{"compound": "diamond cubic Si", "system": "interstitial Tc (Tcᵢ), charge -1, spin 1, about Td symmetry, nucleus: Si with 4 Si at 2.35 to 2.38 Å and 1 Tc at 2.72 Å, 2.72 Å from the atom with the most spin, mean of 6 alike", "method": "DD-PBE0 on HSE06 geometries", "remark": "sensitive to the k-mesh", "net spin on the atom (in its Voronoi cell) [electrons]": 0.011}
{"compound": "4H-CSi", "space_group": "P6₃mc, no. 186", "system": "interstitial C (Cᵢ), 4H polytype, charge 0, spin 1, about Cs symmetry, nucleus: Si with 4 C at 1.85 to 1.89 Å, 5.33 Å from the atom with the most spin, mean of 4 alike", "method": "r2SCAN on HSE06 geometries", "net spin on the atom (in its Voronoi cell) [electrons]": 0.015}